Simulation summary

bixbyite In2O3 (No. 206), O_i-Mo_In, in its lowest form at each charge; HSE (remark: not checked against measurements); (0/+1) defect level above the top of the valence band 2.32 eV; pressure coefficient of the energy separation from the VBM up to the (+1/0) level -3 meV/GPa; pressure derivative of the (+1/0) level depth below the conduction-band minimum 40 meV/GPa
homogeneous gas reaction in which PtF6 and SiCl4 swap ligands to yield PtClF5 and SiCl3F; ωB97X-D3(BJ); length of the new platinum–chlorine bond in the first reaction product 2.23 Å; Mayer bond order (MBO) of the newly formed Pt–Cl bond in the first product 0.96; Hirshfeld atomic charge of platinum in product 1 0.91 e; Si-F bond length in the second product (bond formed by the reaction) 1.58 Å; Mayer's bond order for the new silicon-fluorine bond in the second-listed product 1.18; Hirshfeld partial charge q(Si) in the second product 0.42 e
ordered Ga0.5Al0.5Sb (No. 115), Bi_Sb, an ordered alloy, with the pure elements as reservoirs; r2SCAN+rVV10 with HSE06 band edges (remark: not checked against measurements); formation energy with the Fermi level at midgap 0.52 eV; defect charge state q (E_F at midgap) 0.00 e
Ru (P63/mmc), Os on Ru's site at the basal ⟨a⟩ edge dislocation, Burgers vector 1/3⟨11-20⟩, line along ⟨1-100⟩, glide plane (0001), one defect per 9.3 Å of line; GGA-PBEsol; bulk value of the shortest Os bond length 2.63 Å; Lowdin charge of Os, bulk 0.24 e
reaction HCl* → Cl* + H* on Si-terminated MnP-type RhSi(011) (axes b < a < c) precovered with 8.8 Cl per nm², 1.58 nm² cell; rev-vdW-DF2 (remark: this method missed its lab check on clean surfaces' barriers; the saddle has no imaginary mode on a rigid slab; it binds differently on the clean surface); E_TS(covered) − E_TS(clean), both relative to the gas phase 0.48 eV
fluorite CaF2, Na_Ca, net spin 2 μB at charge +1 and 1 μB at charge 0; HISS (remark: the carrier changes its orbital on the way; from an extrapolated curve; such barriers missed their lab check, and real ones can be far lower); classical barrier for hole capture at charge state 0 (configuration-coordinate diagram) 0.24 eV; Marcus barrier for hole capture in charge state 0 0.29 eV
Mo (No. 229), pair of fluorine atoms substituting for molybdenum in off-center positions, 108-site supercell, 2.30 Å apart, on lattice sites 3.15 Å apart, sharing 2 host neighbours, one F beside 4 Mo, one F beside 5 Mo; r²SCAN; excess relaxation volume of the pair over the two separated defects combined -0.6 Å³; maximum host-atom displacement 0.11 Å; q_Bader(F) -0.78 e; nearest-neighbor F–Mo distance (smaller of 2 distinct values) 2.14 Å; d_min(F–Mo), higher of 2 distinct values 2.23 Å; smallest of the 2 distinct F off-site displacements 1.13 Å
gas-phase dissociation ScCl2(OtBu) → ScCl(OtBu) + Cl; r2SCAN-D4//ωB97X-D3(BJ) (remark: not checked against measurements); bond dissociation energy at 0 K 5.30 eV
amorphous InGaZnO4 with 6.9 OH per nm², band of the bend of OH bonded to Ga (2 modes per cell) at the reacting site before the step O-H* + O-SiH2(NHtBu)* → (O)2SiH2* + tBuNH2 (earlier: SiH2(NHtBu)2 binds at O-H and loses NHtBu as tBuNH2), 1.2 nm² cell; r2SCAN+rVV10 (remark: not checked against measurements; one small patch, and a learned potential made the glass); IR intensity per cell with the field normal to the surface 5.0 km/mol
vitreous TiSi2O6, one N2 molecule, at one cell's bottleneck, in a ring of 3 Ti, 4 Si and 7 O atoms, centred 2.21 Å from the nearest atom of the undisturbed glass, closest contact N to O 2.49 Å; PBE0-D3(BJ) on r2SCAN+rVV10 geometries (remark: not checked against measurements; a learned potential made the glass); activation energy for permeation, from the gas phase to the top of the easiest path through the glass 1.24 eV; migration barrier from the lowest-energy site to the highest saddle point on the most favorable path through the glass 1.35 eV
freestanding (111)-oriented HfO2 thin film 6 cation layers thick, cut from the ferroelectric orthorhombic Pca2_1 phase, polar axis c, with 1 × (OH⁻ added on the positive face and H⁺ added on the negative face), doped with 2 Al for Hf and 1 O vacancy per 45 Å² cell, dopants in the middle layers; LDA on r2SCAN+rVV10 geometries (remark: not checked against measurements; the doped film is only metastable; sensitive to the arrangement of H; its sign can depend on which middle layer the dopants took); E_vac offset change vs. undoped film (P+ face minus P− face) 0.14 eV
RhCl(CO)2 adsorbed on the Rh(211) surface precovered with 5.6 × 10^14 Al atoms/cm², 1.07 nm² cell; rev-vdW-DF2 (remark: this method missed its lab check on clean surfaces; a ligand is bound by another atom than usual; an adsorbed state may be short-lived; it may split as it lands); binding energy to the surface (negative if bound) -4.30 eV; adsorption energy penalty vs. the clean surface (positive = weaker binding) 0.08 eV
cubic BN (F-43m) with Be on 3.12% of the B sites (2.7×10²¹ cm⁻³), periodic array of neutral dopants, at the undoped r2SCAN lattice, no spin-orbit coupling; r²SCAN (remark: not checked against measurements); penetration of the Fermi level into the valence band 0.287 eV; CBM position above E_F 5.250 eV
initial intermediate in aqueous-phase Ga–O bond breaking by HF2⁻ in the GaCl2(H2O)–OGa(OH)2(H2O) cluster model of Ga2O3, 3 further explicit waters, etchant at 1 mol/L, a path on which the metal first binds the new group; at this point: with the bond whole and a new group other than water on the metal; ωB97M-V/SMD//B3LYP-D4; Wiberg bond order between the central Ga and the leaving O 0.38; intrinsic atomic orbital partial charge on the central gallium atom 1.06 e; IAO atomic charge on the departing O atom -0.82 e; bond order (Wiberg) of the new Ga–F linkage 0.43
ordered Hf0.5Zr0.5O2 (No. 7), Ti_Hf-F_O, polar orthorhombic phase, Hf and Zr in alternate (001) planes, charge +2, spin 1/2, on the O site with 1 Hf and 2 Zr at a mean 2.11 Å, about C1 symmetry, nucleus: F with 2 Zr at 2.11 to 2.24 Å and 1 Ti at 2.44 Å, part of the defect, 2.75 Å from the atom with the most spin; DD-PBE0 on HSE06 geometries; ¹⁹F isotropic hyperfine interaction A_iso -9.19 MHz; anisotropic ¹⁹F hyperfine constant b (A∥ = a + 2b) 1.48 MHz; Voronoi atomic spin population ρ -0.002 electrons
clean Si(001)-(2×1) surface with P as the topmost atomic layer, neutral Bi atom on Si's site, 2.36 nm² cell; HSE06-D3(BJ)//r2SCAN+rVV10 (remark: r2SCAN+rVV10 missed its lab check; its electronic state is in doubt); segregation energy from layer 9 to layer 2, negative if favorable -0.96 eV; layer-9-to-layer-3 segregation energy, inter-row position, negative values favour segregation -0.49 eV; E(layer 4, between dimer rows) − E(layer 9) -0.29 eV; energy change on moving the atom from the ninth to the fourth layer, beneath a dimer row 0.19 eV; E_seg(9→6), negative = favourable -0.04 eV
diffusion of the Si vacancy along the (114)[1-10] symmetric tilt grain boundary in C11b MoSi2; RPBE (remark: not checked against measurements); migration barrier in the easiest direction minus the bulk's, plus the segregation energy -2.16 eV
a-In-Ga-O (cation ratio In:Ga = 3:1), O atom (bonded to 2 In and 1 Ga; 2.15 Å from the defect) at an O vacancy holding one H (charge +1; as H on metal; the missing O was bonded to 2 In and 2 Ga; nearest metals Ga at 1.9 Å, In at 2.3 Å, Ga at 2.4 Å, In at 2.5 Å and Ga at 3.4 Å); LAK on r2SCAN geometries (remark: such values missed their lab check; a learned potential made the glass; the structure isn't a minimum in HSE06; includes a lasting rearrangement of the glass); electric quadrupole coupling constant C_Q of the O-17 nucleus 6.15 MHz
wurtzite GaN (P63mc), Cd on Ga's site next to interstitial Li, charge +1, spin 1/2, about Cs symmetry, nucleus: N with 3 Ga at 1.94 to 1.95 Å and 1 Cd at 2.19 Å, with the most spin; r2SCAN on HSE06 geometries (remark: in a test radical the isotropic part was over 25% off the all-electron value); ¹⁴N Fermi contact hyperfine constant 18.0 MHz; nitrogen-14 anisotropic hyperfine parameter (A∥ − a)/2 13.6 MHz
gaseous InH2(OH), name: dihydrido(hydroxo)indium; binary-encounter-Bethe (BEB) theory on G0W0 levels//ωB97X-D3(BJ) (remark: not checked against measurements); electron-impact TICS at 12 eV 0.226 Å²; electron-impact TICS at 15 eV 1.07 Å²; electron-impact TICS at 20 eV 2.55 Å²; electron-impact TICS at 30 eV 4.60 Å²; electron-impact TICS at 50 eV 6.58 Å²; electron-impact TICS at 70 eV 7.15 Å²
single Zr adatom at a type-A step edge (square microfacet) of Re(0001); transition-state theory on RPBE with r2SCAN+rVV10's prefactor (remark: the same calculation in r2SCAN+rVV10 missed its lab check on barriers); hopping rate per path along the step edge, at its foot, at 25 °C 3.1e+09 s⁻¹; hopping rate per path along the step edge, at its foot, at 100 °C 1.2e+10 s⁻¹; hopping rate per path along the step edge, at its foot, at 250 °C 5.3e+10 s⁻¹
Au (No. 225), interstitial fluorine at an intrinsic stacking fault on the (111) plane; r2SCAN (VASP); Bader charge of F at the lowest-energy site in the fault -0.7 e; distance from F to its nearest Au neighbour at the most energetically favourable site in the fault 2.398 Å; fluorine Bader net charge away from the fault (bulk-like site) -0.7 e; shortest nearest-neighbour distance d(F–Au) at a site remote from the fault 2.249 Å; V_rel (far from the fault) 18.9 Å³
HfO2 (hafnium oxide) (No. 29), Ta_Hf-Mg_Hf, charge 0, spin 1/2, about C1 symmetry, nucleus: O with 3 Hf at 2.01 to 2.22 Å, 2.58 Å from the atom with the most spin; r2SCAN on HSE06 geometries (remark: this charge is never the stable one; the electron may be partly the host's own); ¹⁷O quadrupolar coupling constant C_Q 1.82 MHz; Voronoi atomic spin population ρ 0.087 electrons
Ga(OH)2(H2O)-PH2 (GaP cluster model), second intermediate of Ga-P bond oxidation by H2O2 in aqueous solution, 6 further explicit waters, etchant at 1 mol/L, multistep oxidation; at this point: with the bond whole and a new group other than water on the metal; B3LYP-D4/C-PCM; Ga–P distance to the leaving group 2.693 Å
Mo at the grain boundary of a Σ3 (112)[1-10] symmetric tilt bicrystal of fcc Cu, substituting for Cu, 6.39 solute atoms per nm²; r2SCAN + Landauer transport (remark: this method missed its lab check on pure metals' clean boundaries; may not be converged); solute-induced increase in specific grain boundary resistance 0.86 fΩ m²; RA product 0.965 fΩ m²; electron reflection coefficient R (mean) 52.1 %; Landauer conductance per unit area 0.5401 ×10¹⁵ S/m²
MoP (P-6m2), C trapped at a vacancy of P, C next to 6 Mo; r²SCAN (remark: not checked against measurements); binding energy of interstitial carbon to the vacancy excluding ZPE (positive for attraction) 4.78 eV; interstitial C–vacancy binding energy including zero-point energy (positive = attractive) 4.80 eV
Ni(111) at a terrace loading of 1.2 I/nm², etch step *Ni + *I → NiI(g) (the Ni is an adatom, and takes I from the terrace), 0.83 nm² cell; transition-state theory on r2SCAN+rVV10 (remark: not checked against measurements; the products lie above the transition state); log10(k/s⁻¹) for barrier crossing at 25 °C 10.6; log10(k/s⁻¹) for barrier crossing at 250 °C 11.4; log10(k/s⁻¹) for barrier crossing at 600 °C 11.9
CCHCH2CHCCHC adsorbed on Pt(111); r2SCAN+rVV10//rev-vdW-DF2 (remark: the same calculation in rev-vdW-DF2 missed its lab check); ΔE_f [CH4(g)/H2(g) reference] 7.30 eV
H_i in a-In-Si-O (In:Si = 14:1), 152-atom sample no. 1; HISS (remark: a learned potential made the glass; not checked against measurements); E_c − E(+1/-1) between the ground-state sites of the two charge states (q = -1: hydride only) -0.79 eV; depth of the thermodynamic transition level ε(+1/-1) below the CBM, using the most stable site for each charge -0.79 eV
2H-AlN, O_N-C_N, charge -1, spin 1/2, about Cs symmetry, nucleus: Al with 4 N at 1.87 to 1.90 Å, 3.13 Å from the atom with the most spin, mean of 2 alike; DD-PBE0 on HSE06 geometries (remark: this charge is never the stable one); ²⁷Al C_Q 1.93 MHz; Voronoi atomic spin population ρ 0.010 electrons
polar Pca2₁ HfO2 containing Sr on 6.25% of cation sites together with compensating O-site vacancies on 3.12% of O sites, (111) film at +2% biaxial strain, one quasi-random Hf30Sr2O62 cell, uniform polarization reversal with the polar and spacer layers swapping roles; r²SCAN (remark: not checked against measurements; the polar phase is strongly distorted); energy barrier for polarization reversal 45.9 meV per formula unit; energy of the switched state relative to the initial state, with the dopant sites unchanged 32.1 meV per formula unit; spontaneous polarization P_s (half the switched charge along c) 30.3 μC/cm2
W (No. 223), vacancy-mediated Mn diffusion, on W's site, paired with a vacancy of W; PBEsol on r2SCAN geometries; magnetic moment of the manganese atom in the minimum-energy configuration 0 μB